O_i near the SiO2/4H-SiC(1-100) interface, 0.1 Å into the amorphous SiO2 from interface 2, bonded to 3 Si at charge +2, bonded to 2 Si at charge -2 by HSE06 hybrid DFT (remark: one site in one model; its rebonding leaves an atom further out short of a bond; its depth differs with its charge) -> total spin moment in charge state -2 0.00 Bohr magnetons, nearest-neighbour distance of the O atom (O–Si), q = -2 1.588 angstrom, IAO charge of the O atom, charge state -2 -0.94 e
V_O+NH defect near the interface of orthorhombic-phase HfO2(100) on amorphous SiO2, 0.7 Å into the orthorhombic HfO2 from interface 1 by HSE06 hybrid DFT (remark: one site in one model) -> total spin moment in charge state 0 0.00 Bohr magnetons